PET-MAD-S 1.6 (machine-learned potential) run on CuAuSr2As2 (P-6m2) finished: min. optical phonon freq. at Γ (imag. as negative) = 65.51 cm^-1
r2SCAN meta-GGA run on InScY2N4 (Cmmm) finished: min. optical phonon freq. at Γ (imag. as negative) = 88.89 cm^-1